First-principles data

crystal	symmetry	system	theory	remark	work function [eV]
monoclinic Al3Ga3As4Sb2	Cm	(010) surface, 6.3 Å film	DFT-PBE	doubtful	4.7
monoclinic PtPdGeSi	P21/m	(010) surface, 5.4 Å film	DFT (LDA)	-	5.0